Simulation summary

| Compound | Space group | Functional | Result |
|---|---|---|---|
| RbS4Zr2 | P2_1/m | r²SCAN | formation energy -1.86 eV/atom |
| BiCuRuS4 | P2_1 | HSE06+D3 | net magnetic moment 0.00 μB/atom |
| BeO4Te | I-4 | r²SCAN | net magnetic moment 0.00 μB/atom |
| Na2CaAl2SiO4(PO4)2 | Cc | r²SCAN | bulk modulus 128 GPa |